Calculated properties

crystal, symmetry, functional, result
cubic VMn2As, Fm-3m, DFT-r2SCAN, vanadium site moment -2.29 Bohr magnetons; manganese site moment 3.45 Bohr magnetons
tetragonal LaSc3Zn4, P4/mmm, DFT-r2SCAN, lanthanum site moment 0.08 Bohr magnetons
monoclinic Na3PaPu2Se6, C2/m, r²SCAN+rVV10, protactinium site moment 1.10 Bohr magnetons; plutonium site moment 5.08 Bohr magnetons
orthorhombic Sr2BiMnSe5, Cmc21, r²SCAN+rVV10, manganese site moment 3.81 Bohr magnetons
monoclinic Ca2CrO3(PO4), Cm, r²SCAN+U, chromium site moment 0.77 Bohr magnetons
monoclinic Pu(SO4)(TeO3), P21/c, r²SCAN+rVV10, plutonium site moment 3.45 Bohr magnetons
monoclinic K3PuF6, P21/c, r²SCAN+U, plutonium site moment 4.37 Bohr magnetons
orthorhombic RbHgNpTe3, Cmcm, r²SCAN+rVV10, neptunium site moment 3.86 Bohr magnetons
rhombohedral BaCuAl2, R3m, DFT-r2SCAN, barium site moment 0.06 Bohr magnetons
orthorhombic CrFe4, Fmmm, DFT-r2SCAN, chromium site moment -0.64 Bohr magnetons
trigonal Cs2CmBr6, P-3m1, r²SCAN+rVV10, μ_Cm 6.54 Bohr magnetons; bromine site moment -0.11 Bohr magnetons
monoclinic Sr2CeI6, C2/m, r²SCAN+rVV10, cerium site moment 1.57 Bohr magnetons
trigonal LaMnCrO6, P-31c, r²SCAN+U, manganese site moment 2.56 Bohr magnetons; chromium site moment 1.16 Bohr magnetons; oxygen site moment -0.06 Bohr magnetons
tetragonal NpFe4Al8, I4/mmm, DFT-r2SCAN, neptunium site moment 3.45 Bohr magnetons
rhombohedral W2Mn3Co, R-3m, DFT-r2SCAN, tungsten site moment -0.09 Bohr magnetons; cobalt site moment 0.51 Bohr magnetons
monoclinic Na2VF6, C2/m, r²SCAN+U, vanadium site moment 0.79 Bohr magnetons